Computed values

Task: estimate the HSE06@PBE result for H$_{6}$InGaN$_{2}$F$_{6}$ (space group Cm, #8) (-1% biaxial strain in the (001) plane).
Answer: calculated energy band gap 6.80 eV

Q: What does GW (G0W0@PBE) give for 2H-TaS$_{2}$ (space group P6$_{3}$/mmc, #194) (+2.4% uniaxial strain along [1-100])?
A: The calculated energy band gap is 0.00 eV.

Q: What does DSH give for Lu2Ge2O7 (space group P43212)?
A: The calculated energy band gap is 7.35 eV.

Task: estimate the HSE06 result for Ag4SiCO6 (space group Pm).
Answer: calculated energy band gap 1.33 eV

Q: What does HSE06 give for Cs$_{2}$UO$_{2}$Cl$_{4}$ (space group C2/m, #12) (+2.25% biaxial strain in the (001) plane)?
A: The calculated energy band gap is 4.21 eV.

Task: estimate the HSE06 result for Sn$_{5}$S$_{2}$SeTe$_{2}$ (space group R$\bar{3}$m, #166) (+1.6% biaxial strain in the (0001) plane).
Answer: calculated energy band gap 0.00 eV

Q: What does r²SCAN give for FePtNi$_{14}$ (space group Amm2, #38) (-2.25% biaxial strain in the (100) plane, other dimensions held)?
A: The calculated energy band gap is 0.00 eV.

Q: What does N12 give for Sc3GeN (space group Pm-3m)?
A: The calculated energy band gap is 0.00 eV.

Task: estimate the r²SCAN result for Ta3Pd (space group Cmmm) (at 8 GPa).
Answer: calculated energy band gap 0.00 eV

Q: What does B1WC give for SrCa3Ge4O12 (space group Pm)?
A: The calculated energy band gap is 3.32 eV.

Q: What does GW (G0W0@r2SCAN) give for SbAlCl$_{6}$ (space group C2/m, #12) (+1% biaxial strain in the (010) plane)?
A: The calculated energy band gap is 6.11 eV.

Q: What does DD-RSH-CAM give for FrAg2CuS2 (space group C2/m)?
A: The calculated energy band gap is 3.93 eV.

Task: estimate the HSE06 result for MgZn$_{3}$SeTe$_{3}$ (space group R3m, #160) (on the lattice of MgCd3SeTe3).
Answer: calculated energy band gap 1.69 eV

Q: What does PBEsol give for Pd$_{9}$Ni$_{2}$Au (space group P4/mmm, #123) (at 3 GPa)?
A: The calculated energy band gap is 0.00 eV.

Task: estimate the DD-r2SCANH result for COS (space group R3m, #160) (-1% biaxial strain in the (10-10) plane).
Answer: calculated energy band gap 8.51 eV

Task: estimate the HSE06 result for MgHg7Te8 (space group I-42m).
Answer: calculated energy band gap 0.28 eV

Task: estimate the LDA result for Ag$_{2}$Cu$_{3}$Al$_{5}$ (space group Cm, #8).
Answer: calculated energy band gap 0.00 eV

Q: What does HSE06 give for cubic ZrO$_{2}$ (space group Fm$\bar{3}$m, #225)?
A: The calculated energy band gap is 4.99 eV.
Experiment gives ZrO2 (Fm-3m) a band gap of 5.8 eV (cubic fluorite, indirect).

Task: estimate the vdW-DF-C09 result for Ba$_{2}$SrNb$_{3}$O$_{9}$ (space group Cmmm, #65).
Answer: calculated energy band gap 0.00 eV

Task: estimate the HSE12s result for MnPd$_{4}$Cu (space group P$\bar{1}$, #2).
Answer: calculated energy band gap 0.00 eV

Q: What does HSE06 give for Pb$_{2}$TaO$_{4}$ (space group I4/mmm, #139)?
A: The calculated energy band gap is 0.00 eV.

Q: What does OFR2 give for V7Cr6 (space group R-3m) (+4.5% biaxial strain in the (0001) plane)?
A: The calculated energy band gap is 0.00 eV.

Task: estimate the r²SCAN result for RhSn$_{2}$ (space group Cmce, #64) (+2% biaxial strain in the (010) plane, other dimensions held).
Answer: calculated energy band gap 0.00 eV
When unstrained RhSn2 (C16, I4/mcm) is measured, the band gap is 0 eV (a metal, no gap).

Q: What does HSE06 give for Ni$_{7}$AgCuSn$_{3}$ (space group Imm2, #44)?
A: The calculated energy band gap is 0.00 eV.